Calculated properties

TiMo2Fe (F-43m) | r2SCAN meta-GGA | atomic volume: 14.5 A^3/atom
GaNb3N6 (P1), no spin | r2SCAN meta-GGA | atomic volume: 12.5 A^3/atom